{"compound": "Nd-doped tetragonal (P42/nmc) HfO₂ with Nd on 18.8% of cation sites and compensating vacancies on 4.69% of O sites", "system": "cell and ions relaxed to zero stress, single Hf₂₆Nd₆O₆₁ SQS cell", "method": "r2SCAN+rVV10", "remark": "the tetragonal cell is distorted, and is tetragonal only on average; nearer to cubic than to tetragonal", "mean atomic charge of Nd from Bader analysis [e]": 2.22, "mean atomic charge of Hf from Bader analysis [e]": 2.72, "mean atomic charge of O from Bader analysis [e]": -1.38}